1. Ge$_{5}$Si (Imm2, no. 44), under biaxial strain of +0.5% in the (001) plane: r2SCAN0 calculated band gap 1.72 eV
2. BaSnHf$_{2}$O$_{6}$ (I-42m, no. 121): SevenNet-0 (machine-learned potential) (remark: without LO-TO splitting) highest zone-center phonon frequency 778 cm⁻¹
3. PdCoNi$_{6}$ (P4/mmm, no. 123): PW91 density of states within about 0.2 eV of the Fermi level 1.312 states/eV per atom, spin polarisation near the Fermi level -75.92 %, largest spin moment on one atom 1.798 μB
4. CrAlCl6 (R3): LDA net magnetic moment 0.38 μB per atom
5. Cu$_{2}$SnBi (P-6m2, no. 187): PBE lattice constant a 4.313 Å, lattice constant c 5.157 Å, density 9.089 g/cm³, mean distance to the nearest neighbour 2.656 Å
6. Cd$_{4}$Hg$_{2}$SSe$_{5}$ (P3m1, no. 156): PBE+D3 calculated band gap 0.00 eV
7. HfMnGa2 (Cmmm): PBEsol net magnetic moment 0.60 μB per atom
8. lanthanum yttrium oxide (LaYO$_{3}$) (P-3m1, no. 164), strained +1.12% in shear between [11-20] and [1-100]: PBE mean distance to the nearest neighbour 2.363 Å, shortest distance from La to its first shell of neighbours 2.320 Å, longest distance from La to its first shell of neighbours 2.725 Å
9. Ca2SO (P4/mmm): vdW-DF-C09 volume 18.5 Å³ per atom
10. WMo$_{2}$S$_{6}$, two-dimensional crystal, in-plane ε$_{xx}$ = ε$_{yy}$ = +1.6%: CHGNet 0.3.0+D3(BJ) (machine-learned potential) energy relative to the unstrained cell 7.050 meV/atom, mean in-plane stress, positive in tension 2.246 N/m
11. Cu3PSb (P-6m2), at 10 GPa: PET-OMat-S (machine-learned potential) volume 17.1 Å³ per atom
12. caesium sulfide (Cs$_{2}$S) (P6$_{3}$/mmc, no. 194), in the unit cell of Cs$_{2}$Se: PBEsol elastic constant C11 19.45 GPa, elastic constant C12 20.20 GPa, elastic constant C13 4.27 GPa, elastic constant C33 16.60 GPa, elastic constant C44 9.09 GPa
13. PdNiGeSi (P4mm, no. 99), under biaxial strain of -1.6% in the (100) plane: r²SCAN calculated band gap 0.00 eV
14. Na$_{3}$Ag$_{2}$F$_{5}$ (Immm, no. 71), +2% axial strain in the [001] direction: SCAN calculated smallest direct gap 1.826 eV
15. Co$_{2}$Ni$_{3}$Si$_{10}$ (I4/mmm, no. 139): PBE density of states within about 0.4 eV of the Fermi level 0.210 states/eV per atom
16. ordered Ta$_{1.6}$Nb$_{0.4}$C (C2/m, no. 12), +4.5% axial strain in the [100] direction: PBEsol density of states within about 0.4 eV of the Fermi level 0.364 states/eV per atom, energy relative to the unstrained cell 30.27 meV/atom, uniaxial stress, positive in tension 12.52 GPa
17. K5PH2 (P4/mmm): PBE+D3 formation energy -0.15 eV per atom
18. ZrTi$_{2}$CrC$_{4}$ (C2/m, no. 12), under biaxial strain of -0.5% in the (001) plane: PBEsol lattice constant a 10.10 Å, lattice constant b 3.072 Å, lattice constant c 5.302 Å, density 5.871 g/cm³, mean distance to the nearest neighbour 2.129 Å, shortest distance from Ti to its first shell of neighbours 2.111 Å
19. Sc$_{2}$InN$_{3}$ (I4/mmm, no. 139), +0.75% axial strain in the [110] direction: r²SCAN volume 11.9 Å³ per atom
20. Na$_{3}$AuO (Pm-3m, no. 221): PBE formation energy -0.82 eV per atom
21. BaMn3Ni6P5 (P63/mmc): PBE volume 13.4 Å³ per atom
22. ordered GaP$_{0.5}$As$_{0.5}$ (Cm, no. 8): GFN1-xTB (tight binding) bulk modulus 63 GPa
23. YGa$_{2}$AlN$_{4}$ (P-42m, no. 111): PBEsol (remark: without LO-TO splitting) highest zone-center phonon frequency 686 cm⁻¹
24. NbWS$_{2}$Se$_{2}$, two-dimensional crystal: r2SCAN+rVV10 (remark: doubtful) work function 5.94 eV